DFT results

Compound  Case  Method  Remark  Local s spin magnetization inside the PAW sphere [electrons]
low-density amorphous structure of InGaZnO4 at 5.53 grams per cubic centimetre  H atom (neighbours Ga at 1.60 Å (which has 3 O), Zn at 1.87 Å (4 O), In at 2.44 Å (4 O); nearest O at 2.63 and 2.65 Å) at an O vacancy holding one H (charge 0; as H on metal; the missing O was bonded to 1 In, 1 Ga and 1 Zn; nearest metals Ga at 1.7 Å, Zn at 2.2 Å, In at 2.3 Å, Ga at 2.8 Å and Ga at 3.3 Å)  LAK on r2SCAN geometries  a learned potential made the glass; it may ionize in a larger cell; this form is never the stable one in HSE06  0.003